Simulation summary

When AlMe2(OiPr) adsorbed on bare cubic TaN(100), distorted (coverage 0.65 per nm², intact) is calculated with r2SCAN+rVV10 (remark: the thin slab distorts; the surface is metastable, as it has a lower form), the largest change in C-O bond length on adsorption is 0.028 Å.